Calculated properties

Crystal  Symmetry  Case  Method  Remark  Substitution energy E_sub [eV]
wurtzite gallium(III) nitride  P6₃mc, No. 186  Rh-for-Ga substitution (Rh_Ga), substituted fraction x = 1/18  DFT (LDA)  doubtful: it includes the strain energy of another functional's geometry  5.13
Zr5Ti3N8  Cmm2  Mo substituting for Zr (site 1 of 4), 1 in 10  PET-MAD-S 1.6 (machine-learned potential)  -  3.17
HfCrFeAl  F4̄3m, No. 216  Ni-for-Fe substitution (Ni_Fe), substituted fraction x = 1/8  r2SCAN+rVV10  doubtful  -0.27
Ti₃AlN₂ MAX phase  -  Mn-for-Ti substitution (Mn_Ti) (6-fold site), substituted fraction x = 1/24  DFT-PBEsol  -  3.67
KGeCl₃ (potassium germanium trichloride)  P2₁/m, No. 11  Ga-for-Ge substitution (Ga_Ge), substituted fraction x = 1/6  DFT-r2SCAN  -  0.05
InGa₆As₇  I4̄m2, No. 119  Ge-for-As substitution (Ge_As) (site 4 of 4), substituted fraction x = 1/35  PET-MAD-S 1.6 (machine-learned potential)  -  1.16
Hf₅Ge₃  P6₃/mcm, No. 193  Ni-for-Ge substitution (Ni_Ge), substituted fraction x = 1/12  SevenNet-l3i5 (machine-learned potential)  -  0.94
WSi7C8  Pm  B substituting for C (site 2 of 8), 1 in 16  OFR2  doubtful: it includes the strain energy of another functional's geometry  1.08
Pb4SnS4Se  C2  In substituting for Sn, 1 in 5  DFT-PBEsol  doubtful: it relaxed to a cell whose proportions differ from the given one's by over 8%  0.22
Ru₂Ni₅Ge₂Si₂  P3m1, No. 156  Cu-for-Ni substitution (Cu_Ni) (next to 1 Ge, 3 Ni, 6 Ru and 4 Si), substituted fraction x = 1/15  MACE-MPA-0 (machine-learned potential)  -  0.60
bcc molybdenum  -  substitutional Zr (Zr_Mo), substituted fraction x = 1/32  PET-MAD-S 1.6 (machine-learned potential)  -  -0.24
SnPt₂Se₆  -  In-for-Sn substitution (In_Sn) in a sheet, substituted fraction x = 1/4  DFT-r2SCAN  -  0.65